According to RPBE, Cl substituting for Si at the Σ11 (113)[1$\bar{1}$0] symmetric tilt grain boundary in fluorite CoSi$_{2}$ (solute coverage 1.07 atoms/nm²) (remark: not checked against measurements) has a ΔE$_{seg}$, most stable site, referenced to the like site in bulk CoSi$_{2}$ (negative for binding) of -1.12 eV.